Calculated properties

1. N3 Sc2 Zr1 (P-3m1, No. 164): r2SCAN meta-GGA magnetic moment per atom 0.00 μ_B/atom